DFT results

crystal & symmetry & case & functional & remark & result \\
\hline
monoclinic zirconia & - & C on the O site next to Y on the Zr site, charge 0, spin 1/2, on the O site with 3 Zr at a mean 2.09 Å, about C1 symmetry, nucleus: O with 3 Zr at 2.04 to 2.15 Å, 2.74 Å from the atom with the most spin & DFT-HSE06 & the sign means little, as η is near 1 & ¹⁷O C_Q 0.57 MHz; EFG asymmetry (V_xx − V_yy)/V_zz 0.92 \\
monoclinic hafnium oxide & - & Tc on the Hf site, charge 0, spin 3/2, about C1 symmetry, nucleus: O with 1 Tc at 1.93 Å and 2 Hf at 2.06 to 2.16 Å, 1.93 Å from the atom with the most spin & r2SCAN on HSE06 geometries & - & ¹⁷O C_Q -3.17 MHz; spin-up minus spin-down electron count in the atom's Voronoi cell 0.124 electrons \\
ordered Hf0.5Zr0.5O2 & No. 7 & Si on the Hf site next to H in an interstitial position, polar orthorhombic phase, Hf and Zr in alternate (001) planes, charge 0, spin 1/2, about C1 symmetry, nucleus: O with 1 Si at 1.66 Å and 2 Zr at 2.10 to 2.28 Å, 1.66 Å from the atom with the most spin & r2SCAN on HSE06 geometries & this charge is never the stable one & ¹⁷O C_Q -3.28 MHz; spin-up minus spin-down electron count in the atom's Voronoi cell 0.052 electrons \\
monoclinic gallium oxide & - & Fe on the Ga site next to Li on the Ga site, charge +1, spin 3, on the Ga site with 4 O at a mean 1.84 Å and the Ga site with 6 O at a mean 2.00 Å, about C1 symmetry, nucleus: O with 2 Ga at 1.89 to 2.01 Å and 1 Li at 1.92 Å, 3.54 Å from the atom with the most spin & r2SCAN on HSE06 geometries & - & ¹⁷O C_Q -10.6 MHz; spin-up minus spin-down electron count in the atom's Voronoi cell 0.738 electrons \\